Within HSE06 on r2SCAN+rVV10 geometries, t-HfO2:Nd (P42/nmc) with 6.25% Nd on the cation sublattice and 1.56% charge-compensating V_O on the O sublattice (epitaxially strained to the (111) plane of the polar phase at -2% biaxial strain, in its own lowest-energy orientation, single Hf30Nd2O63 SQS) (remark: the same calculation in r2SCAN+rVV10 missed its lab check; the tetragonal cell is distorted, and is tetragonal only on average) is found to have an energy relative to the polar Pca21 film of 4.2 meV per formula unit.